First-principles data

DFT-PBEsol predicts that V4CrMo3 intermetallic [Fmmm, #69] has an electronic DOS in a window of about ±0.2 eV centered on the Fermi energy of 0.907 states/eV per atom, an arithmetic mean of the Voigt and Reuss shear moduli of 78.00 GPa, a Young's modulus (Voigt–Reuss–Hill average) of 211.0 GPa, a Poisson's ratio (Hill) of 0.352, a polycrystalline longitudinal elastic wave velocity vl of 6.420 km/s and a transverse sound velocity vt of the polycrystalline aggregate of 3.064 km/s.